Calculated properties

| compound | space group | case | theory | remark | result | experiment |
|---|---|---|---|---|---|---|
| In6PSb5 | Pmmm | - | r²SCAN | - | density 7.091 g/cm³; mean distance to the nearest neighbour 3.142 Å; lattice constant a 3.594 Å; lattice constant b 7.847 Å; lattice constant c 11.03 Å; mean distance from the P site to its 10 nearest neighbours 3.075 Å | - |
| Ca2CuWO6 | C2/m | - | SevenNet-l3i5 (machine-learned potential) | without LO-TO splitting | top optical phonon 771 cm-1 | - |
| LiIBr2 | R-3m | - | SCAN | doubtful: it includes the strain energy of another functional's geometry | energy of formation -1.0 eV/atom | - |
| C8H20AsLiO4 | C2/c | pressure: 6 GPa | rVV10 | - | volume 7 Å³/atom | - |
| MgIr2Ga2 | P4/mbm | - | HSE12s | - | calculated band gap 0.0 eV | - |
| In3GaTe2S2 | F222 | pressure: 4.5 GPa | r²SCAN | doubtful: the k-mesh, or the interpolation on it, may be too coarse | lattice constant a 6.874 Å; lattice constant b 10.56 Å; lattice constant c 11.03 Å; density 6.085 g/cm³; shortest distance from Ga to its first shell of neighbours 3.215 Å; longest distance from Ga to its first shell of neighbours 3.437 Å | - |
| BaHgSi | P6_3/mmc | - | GGA-PBEsol | - | elastic constant C33 62.41 GPa; elastic constant C44 28.04 GPa; Poisson's ratio (Hill average) 0.248; longitudinal speed of sound in a polycrystal 3.516 km/s; transverse speed of sound in a polycrystal 2.036 km/s; elastic Debye temperature 220.6 K | - |
| SeO2Cl2 | Fdd2 | pressure: 2 GPa | r²SCAN+D3(BJ) | - | mean electron mass 0.67 m_e | - |
| MnNiPt6 | I4/mmm | - | MACE-MPA-0 (machine-learned potential) | without LO-TO splitting | top optical phonon 239 cm-1 | - |
| 1T-TiTe2 | P-3m1 | +1% uniaxial strain parallel to [11-20] | LDA | - | density of states within about 0.2 eV of the Fermi level 0.483 states/eV per atom; mean Fermi velocity 4.538 10⁵ m/s; energy relative to the unstrained cell 0.477 meV/atom; uniaxial stress, positive in tension 0.801 GPa | - |
| α-MnMoO4-type CrVO4 | C2/m | at 3 GPa | EV93 | - | largest spin moment on one atom 2.716 μB | CrVO4 (CrVO4 type, Cmcm) at ambient pressure: ordered moment = 2.1 μB (for Cr, neutron diffraction) |
| HgPb4S3Se2 | I4/mmm | - | GGA-PBEsol | - | shear modulus (Hill average) 23.51 GPa; Young's modulus (Hill average) 60.67 GPa; elastic constant C11 78.07 GPa; elastic constant C12 44.58 GPa; elastic constant C13 16.88 GPa; elastic constant C33 121.7 GPa | - |
| Pb5Se4Te | R3m | - | SevenNet-0 (machine-learned potential) | - | elastic constant C11 37.68 GPa; elastic constant C12 36.76 GPa; elastic constant C13 1.91 GPa; elastic constant C33 -11.81 GPa; elastic constant C44 6.20 GPa | - |
| Sr3Ge2O7 | I4/mmm | - | TASK | - | mean electron mass 0.42 m_e | - |
| Na3TaF8 | C2/c | -1% biaxial strain in the (100) plane | evGW0@r²SCAN | - | calculated smallest direct gap 10.10 eV | - |
| Al2Te3 | I4_1md | - | HSE | - | volume 36 Å³/atom | - |
| Ga3In4As4Sb3 | R3m | +2% equibiaxial strain in (0001) | r²SCAN | - | volume 30 Å³/atom | - |
| MoTlOCl4 | C2 | - | r²SCAN50 | - | calculated band gap 4.6 eV | - |
| BaB2O3F2 | P31m | same cell size and shape as PbB2O3F2 | SCAN | - | calculated smallest direct gap 8.564 eV | - |
| GeSnO2I2 | P4mm | - | LDA | doubtful: it relaxed to a cell whose proportions differ from the given one's by over 8% | energy of formation -1.2 eV/atom | - |
| Hg3PI3 | Pm | - | GGA-PBEsol | - | transverse speed of sound in a polycrystal 0.947 km/s; elastic Debye temperature 96.59 K | - |
| Cs2AgSiBr5Cl | I4mm | - | GGA-PBEsol | - | elastic constant C33 44.33 GPa; elastic constant C44 12.62 GPa; Poisson's ratio (Hill average) 0.305; longitudinal speed of sound in a polycrystal 3.183 km/s; transverse speed of sound in a polycrystal 1.685 km/s; elastic Debye temperature 181.8 K | - |
| Hg3ZnSe4 | Amm2 | +1.5% equibiaxial strain in (100) | HSE | - | calculated smallest direct gap 0.190 eV | - |
| Rh2NiAgAl4 | Amm2 | at 10 GPa | r²SCAN+SOC | - | density of states within about 0.2 eV of the Fermi level 0.380 states/eV per atom | - |